Q: What does mBJ give for Tl2SnI6 (Fm-3m, No. 225) (remark: doubtful)?
A: The hole mass (harmonic mean over directions) is 0.970 m_e.

Q: What does r²SCAN give for double perovskite La2NiPtO6 (no spin)?
A: The volume is 12 Å³/atom.